First-principles data

| crystal | space group | method | remark | formation energy from the elements [eV per atom] |
|---|---|---|---|---|
| La4 N4 Pd1 Zn1 | Cmmm, orthorhombic | SCAN | doubtful: it includes the strain energy of another functional's geometry | -1.29 |